{"compound": "amorphous HfO2 with a surface OH density of 6.7 nm⁻²", "system": "C atom (bonded to 3 H and C; one of 2 alike) of intact adsorbed HNEt2, surface coverage 0.84 nm⁻²", "method": "r2SCAN ΔSCF on r2SCAN+rVV10 geometries", "remark": "not checked against measurements; one small patch, and a learned potential made the glass", "core-level C 1s binding-energy shift (relative to C bonded to 3 H and C in gaseous HNEt2) [eV]": -0.88, "initial-state part of the C 1s shift (relative to C bonded to 3 H and C in gaseous HNEt2) [eV]": 0.29, "final-state (screening) part of the C 1s shift (relative to C bonded to 3 H and C in gaseous HNEt2) [eV]": -1.17}
{"compound": "α-cristobalite SiO2(101) surface with 4.9 single silanol groups per nm²", "system": "C atom (in C6H18ClGaSbSi2; bonded to 3 H and Si; one of 6 alike) of the adsorbed product of the step O-GaCl2* + Sb(SiMe3)3 → O-GaCl(Sb(SiMe3)2)* + SiMe3Cl (earlier: GaCl3 monomer binds at O-H and loses Cl as HCl), surface coverage 0.61 nm⁻²", "method": "HSE06 ΔSCF on r2SCAN+rVV10 geometries", "remark": "not checked against measurements; the product may have lower forms; less sure, as electrons probably drifted into a level that the hole pulls down", "core-level C 1s binding-energy shift (relative to C bonded to 3 H and Si in gaseous Sb(SiMe3)3) [eV]": 0.08}
{"compound": "β-Si3N4(0001) (6.0 NH2/nm², 6.0 NH/nm²)", "system": "C atom (in a molecule with no bond to the surface; bonded to 3 H and C; one of 6 alike) of intact adsorbed W(NtBu)2(NMe2)2, surface coverage 0.67 nm⁻²", "method": "HSE06 ΔSCF on r2SCAN+rVV10 geometries", "remark": "not checked against measurements", "core-level C 1s binding-energy shift (relative to C bonded to 3 H and C in gaseous W(NtBu)2(NMe2)2) [eV]": -0.77}
{"compound": "surface-hydroxylated (0001) α-Al2O3 (areal density of bridging OH = 15.3 nm⁻²)", "system": "C atom (in a molecule with no bond to the surface; bonded to 3 H and Si; one of 3 alike) of intact adsorbed SiMe3(NEt2), surface coverage 0.73 nm⁻²", "method": "PBEsol ΔSCF on r2SCAN+rVV10 geometries", "remark": "not checked against measurements", "core-level C 1s binding-energy shift (relative to C bonded to 3 H and Si in gaseous SiMe3(NEt2)) [eV]": -0.64}